Computed values

formula	case	functional	remark	kinetic energy of the atoms that stay (at the run's end, after 420 fs) [eV]	gain in potential energy (at the run's end, after 420 fs) [eV]	energy carried off by the damping that stands for the surrounding solid (at the run's end, after 420 fs) [eV]
bare Pt(111)	one impact of a neutral 6.8 eV Xe atom, incident at 30° from the normal, on a line that passes 1.76 Å from Pt at the top and 1.02 Å from Pt at the top, slab at 0 K	r2SCAN molecular dynamics	one trajectory, not a mean	1.28	1.53	1.19